Computed values

Compound	Case	Method	Remark	Result
reactant complex of the gas-phase reaction Al(CH3CH(CH3)O)(CH3)2 + Si(OH)3(Si(OH)3) → Al(CH3CH(CH3)O)(Si(OH)3)(CH3) + Si(OH)3(CH3)	singlet; second reactant: a molecular model of an oxygen vacancy, which is an Si-Si bond; surface modeled: silica	ωB97X-D3(BJ)	-	Al-C distance (bond that the reaction breaks) 1.96 Å; Al-C Mayer bond order (bond that the reaction breaks) 1.12; Si-Si distance (bond that the reaction breaks) 2.32 Å; Si-Si Mayer bond order (bond that the reaction breaks) 0.88; Al-Si distance (bond that the reaction forms) 3.23 Å; Al-Si Mayer bond order (bond that the reaction forms) 0.03
Cu(111) (clean surface)	C atom (bonded to H, 2 C and Zr; one of 5 alike) of intact adsorbed ZrCp(NMe2)3, coverage 0.67 per nm²	RPBE ΔSCF on r2SCAN+rVV10 geometries	its lab check passed, but had no case like this; a charge-transfer final state, so the main line may lie higher	core-level C 1s binding energy (from the Fermi level, calibrated to one measured line) 285.21 eV
Cl elimination from adsorbed SiCl$_{2}$F$_{2}$ to adsorbed SiClF$_{2}$ on Si-terminated ZrSi$_{2}$(021) (lattice axes c < a < b)	-	harmonic transition-state theory on RPBE//rev-vdW-DF2	DFT didn't follow the whole path	log10 of the backward rate constant in s⁻¹ (300 °C, per site at unit coverages) -1.4; log10 of the reaction probability per collision from the gas (300 °C) -10.9
the gas-phase dissociative ionization e⁻ + YEt2(OH) → YEt(OH)⁺ (rearranged) + C2H5 + 2 e⁻	-	r2SCAN-D4//ωB97X-D3(BJ)	not checked against measurements	thermochemical threshold energy at 0 K 7.76 eV
amorphous Ga-Zn oxide (Ga:Zn = 1:1)	O atom (bonded to 2 Ga and 2 Zn; 3.20 Å from the defect) at an O vacancy holding two H (charge +2; as one H on metal and a hydroxyl; the missing O was bonded to 2 Ga and 1 Zn; nearest metals Ga at 1.7 Å, Ga at 1.9 Å, Zn at 2.3 Å, Zn at 2.7 Å and Ga at 3.4 Å)	HSE06 on r2SCAN geometries	such values missed their lab check; a learned potential made the glass	quadrupole coupling C_Q of ¹⁷O -2.63 MHz
amorphous InGaZnO_x (In/Ga/Zn molar ratio 10/1/1)	O atom (bonded to 4 In; 3.44 Å from the defect) at an O vacancy (charge 0; the missing O was bonded to 2 In and 1 Ga; nearest metals In at 1.7 Å, Ga at 1.8 Å, In at 2.6 Å, Zn at 3.7 Å and Ga at 3.8 Å)	DFT (r2SCAN)	not checked against measurements; a learned potential made the glass; with the core hole its sign may differ	initial-state O 1s binding-energy shift (relative to its element's mean in the defect-free film) 0.70 eV; initial-state O 1s binding-energy shift (relative to the same atom without the defect) 0.06 eV
Hf(CH$_{3}$O) adsorbed on the Si-terminated HfSi(210) surface (b < c < a)	-	RPBE//rev-vdW-DF2	the same calculation in rev-vdW-DF2 missed its lab check	formation energy (against Hf(s), CH4(g), H2O(g) and H2(g)) 0.83 eV
hydroxylated monoclinic HfO2(001), with 7.6 bridging OH per nm²	surface Hf atom (bonded to 6 O, and to O of the adsorbate; 1.2 Å below the adsorbate-free surface's top heavy atom) beside intact adsorbed N2O, coverage 0.95 per nm²	r2SCAN+rVV10	-	shortest bond length Hf-O 1.98 Å; longest bond length Hf-O 2.22 Å; bond length Hf-O (to the adsorbate) 2.59 Å